[r2SCAN] Be3TaN3 (#187), (0001) slab (remark: may be polar): surface energy γ = 2.75 J m-2